DFT results

With HSE, we obtain for an Au substitutional on Ga in gallium arsenide (GaAs) (charge +1, spin 3/2, about C3v symmetry, nucleus: As with 3 Ga at 2.46 to 2.47 Å and 1 Au at 2.53 Å, 2.53 Å from the atom with the most spin) (remark: the ground state is unsure; the isotropic part lacks core polarization; in a test radical the isotropic part was over 25% off the all-electron value) a Fermi contact hyperfine constant of ⁷⁵As of 39.7 MHz and a ⁷⁵As anisotropic HFCC (A∥ − A_iso)/2 of 35.6 MHz.